crystal, theory, electric-field-induced band gap shift [meV]
H|Ge1Si1|H at −3% strain with 6×10¹² holes per cm², "LDA (rigid bands)", 53